Calculations on In3Al5N8 in P3m1 with DFT (PBEsol) yield a CBM effective mass of 0.19 m₀.